| Compound | Space group | Theory | Elastic tensor component C33 [GPa] | Elastic tensor component C44 [GPa] | ν_VRH | Longitudinal sound velocity vl (polycrystalline) [km/s] | Transverse elastic wave velocity in the polycrystal [km/s] | Elastic Debye temperature θD [K] |
|---|---|---|---|---|---|---|---|---|
| Ba2TiTaO6 | P4/mmm | r2SCAN meta-GGA | 312.3 | 108.0 | 0.244 | 6.646 | 3.865 | 538.4 |